## AuCu2SbS4 [I-42m]
PET-MAD-S 1.6 (machine-learned potential) results
formation energy: -0.20 eV per atom

## BeSeTe4Zn4 [Imm2], under biaxial strain of +1.5% in the (100) plane, other dimensions fixed
r²SCAN results
energy relative to the unstrained cell: 4.648 meV/atom
mean in-plane stress, positive in tension: 1.836 GPa